## sinoite (Si2N2O), (110) facet, 4.7 Å thick film
PBE+D2 results
remark: doubtful: it includes the strain energy of another functional's geometry
surface energy γ: 1.91 J/m^2

## (100)-oriented LaIr2As2 surface (No. 129), 6.5 Å thick film
PW91 results
work function Φ: 3.95 eV

## CaN2, (100) thin film, approximately 9 Å thick, with Sr on the outermost Ca sites
PBE+D3 results
near-Fermi-level density of states (DOS, window half-width ≈ 0.2 eV): 0.625 states/eV per atom

## Sn3S4Se2 (No. 12)
PET-MAD-S 1.6+D3(BJ) (machine-learned potential) results
frequency of the lowest Γ-point optical mode (negative values denote imaginary frequencies): 51.13 1/cm

## InGaP2 (No. 156)
PET-OMat-S (machine-learned potential) results
volume per atom: 23.6 Å³/atom

## Sr2PdO3 (Immm), (001) surface, 12.7 Å film
DFT-r2SCAN results
surface energy γ: 0.73 J/m^2

## (010)-oriented Ga3As2Sb surface (No. 44), 12.6 Å thick film
DFT (LDA) results
calculated electronic band gap: 0.52 eV

## (100)-oriented TiGeO4 surface (No. 31), 4.4 Å thick film
HSEsol results
E_vac − E_VBM: 7.74 eV